* Si1 V1 Zr1 [P4/nmm]: r²SCAN modulus of rigidity 78 GPa, modulus of elasticity 201 GPa
* NaCSO3F3 [R-3]: r2SCAN+rVV10 modulus of rigidity 10 GPa, modulus of elasticity 26 GPa
* Co2 Ga3 Nd1 [Cmcm]: r²SCAN modulus of rigidity 57 GPa, modulus of elasticity 146 GPa
* potassium tetrafluorochlorate(III) [I4/mcm]: r2SCAN+rVV10 modulus of rigidity 8 GPa, modulus of elasticity 23 GPa
* Pd1 Th2 [I4/mcm]: r2SCAN+rVV10 modulus of rigidity 22 GPa, modulus of elasticity 62 GPa
* Co1 Ga3 Lu2 [P-3m1]: r²SCAN modulus of rigidity 63 GPa, modulus of elasticity 155 GPa
* In1 Ni2 O6 Sb1 [R3]: r²SCAN modulus of rigidity 82 GPa, modulus of elasticity 214 GPa
* In1 S1 Sc2 [R-3m]: r²SCAN modulus of rigidity 46 GPa, modulus of elasticity 117 GPa
* Ba3 Nb2 S7 [I4/mmm]: r²SCAN modulus of rigidity 37 GPa, modulus of elasticity 95 GPa
* Al4 Dy2 Rh1 Si2 [I4/mmm]: r²SCAN modulus of rigidity 68 GPa, modulus of elasticity 167 GPa
* Br4 Cs2 Mg1 [I4/mmm]: r²SCAN modulus of rigidity 7 GPa, modulus of elasticity 19 GPa
* Mg3 Mo1 O6 [R-3]: r2SCAN+rVV10 modulus of rigidity 73 GPa, modulus of elasticity 188 GPa